Calculated properties

Calculations on mercury indium chloride (HgInCl) in I4/mmm, #139 with r²SCAN+rVV10 yield a heat of formation of -0.65 eV/atom. With DFT (r2SCAN), we obtain for CaHf2Ni9 intermetallic in R-3m, #166 a magnitude of C_Q(Hf) of 652 MHz and a highest NQR transition frequency for Hf of 140 MHz. Calculations on Zr6Sn2Si in P-62m with DFT (r2SCAN) yield an imaginary part of the interband dielectric function at 3 eV of 17 and an imaginary part of the interband dielectric function at 5 eV of 8.5. Calculations on gallium chromium sulfide (GaCrS3) in Pnma, #62 with DFT (r2SCAN) yield a total magnetic moment per atom of 0.00 Bohr magnetons per atom. Calculations on sodium gold plutonium sulfide (Na4AuPu3S8) in C2/m, #12 with DFT (r2SCAN) yield a minimum Au–S interatomic distance of 2.53 Å, a minimum Na–S interatomic distance of 2.68 Å and a minimum Pu–S interatomic distance of 2.72 Å. With DFT (r2SCAN), we obtain for La2Pd4GeAs3 in P-4m2, #115 a N_5d(E_F) of La in states/(eV·La atom) of 0.37, a N_4f(E_F) of La in states/(eV·La atom) of 0.085, a N_4d(E_F) of Pd in states/(eV·Pd atom) of 0.27, a N_4s(E_F) of Ge in states/(eV·Ge atom) of 0.054, a N_4p(E_F) of Ge in states/(eV·Ge atom) of 0.35 and a N_4s(E_F) of As in states/(eV·As atom) of 0.039. Calculations on Sc3I7Br in P3m1, #156 with r²SCAN+rVV10 yield a minimum Sc–Br interatomic distance of 2.77 Å and a minimum Sc–I interatomic distance of 2.88 Å. Calculations on CuPdPtSe4 in Imma with DFT (r2SCAN) yield a copper electric field gradient (V_zz) of -0.19 ×10²¹ V/m², an EFG asymmetry (Cu) of 0.83, a magnitude of C_Q(Cu) of 0.988 MHz and a highest NQR transition frequency for Cu of 0.548 MHz.